Task: estimate the r2SCAN result for the Si-Ti pair (Si on Cu's site and Ti on Cu's site) in Cu in Fm-3m (108-site supercell, 2.63 Å apart, on lattice sites 2.53 Å apart, sharing 4 host neighbours) (remark: this method missed its lab check on indium's pairs in Cu and Ag).
Answer: pair binding energy (positive when binding is favorable) 0.087 eV